## antiparallel bilayer of GaSe-type AlS on H-MoTe2 with its upper layer shifted 7/12 of the cell's long diagonal from AbA AccA stacking, sites lettered from the bottom, anions in capitals, strained to a common lattice, AbA BaaB is at 1/3
r2SCAN+rVV10 results
remark: not checked against measurements
energy relative to AbA BaaB stacking: 17.73 meV per unit cell
interlayer spacing between the facing atomic planes: 3.558 Å
electrostatic potential step (vacuum above minus below): 88.5 mV

## antiparallel bilayer of GaS on H-MoTe2 in AbA AccA stacking, sites lettered from the bottom, anions in capitals, strained to a common lattice
LDA results
remark: not checked against measurements
energy relative to AbA BaaB stacking: 66.73 meV per unit cell
interlayer spacing between the facing atomic planes: 3.921 Å
electrostatic potential step (vacuum above minus below): -1.2 mV